Crystal, Space group, System, Method, Remark, Result
BiAgSF2, "Cmcm, orthorhombic", -, HSE06, -, calculated bandgap 3.3 eV
Mo2Ga2C, P63/mmc, "Ti substituting for Mo, 1 in 16", PBEsol, doubtful, substitution energy E_sub -1.4 eV
Al2Ga3P5, Imm2, -, MACE-MPA-0+D3(BJ) (machine-learned potential), -, average volume per atom 20 Å³ per atom
WPd2Ag, P4/mmm, "Au substituting for Ag, 12.5% Au", r2SCAN+SOC, -, average DOS within approximately ±0.4 eV of the Fermi level 0.523 states/eV per atom